crystal, space group, system, method, result
trigonal Sr₂BaO₃(10-10), "P-3m1, No. 164", t_film = 12.8 Å, DFT-PBEsol, mean distance to the closest neighbouring atom 2.436 Å; film thickness (nucleus to nucleus) 11.06 Å; closest atom–atom distance 2.287 Å
cubic SrF₂(111), -, t_film = 13.3 Å, PBEsol+D3(BJ), electron affinity χ 0.58 eV
orthorhombic ordered Hf₀.₅Ti₀.₅Si₂(110), "F222, No. 22", t_film = 6.4 Å, DFT-PBE, surface energy 2.06 J/m2
monoclinic HfSiC₂, "Cm, No. 8", "substitutional scandium impurity at the hafnium site (site 1 of 2), ε_biaxial = -1.5%, strain plane (11-20) in the ordered-cell basis, doping level 1/8", DFT-r2SCAN, calculated max. energy gap near E_F 1.323 eV; calculated energy separation between the highest filled and lowest empty states 0.000 eV